## a-InGaZnO4 at a low density of 5.24 g/cm³, Ga atom (bonded to 4 O; 3.01 Å from the defect) at an O vacancy holding one H (charge +1; as H on metal; the missing O was bonded to 1 Ga and 2 Zn; nearest metals Ga at 1.9 Å, Zn at 2.1 Å, Zn at 2.2 Å, Zn at 3.0 Å and Ga at 3.0 Å)
DFT-r2SCAN results
remark: such values missed their lab check; a learned potential made the glass; includes a lasting rearrangement of the glass; the sign means little, as η is near 1
nuclear quadrupole coupling constant C_Q of ⁷¹Ga: 14.9 MHz
asymmetry parameter η of the electric field gradient tensor: 0.98